First-principles data

* tetragonal ScVFe2C in P4/mmm, no. 123: LDA (remark: without LO-TO splitting) highest-frequency Γ mode without LO–TO splitting 740 cm-1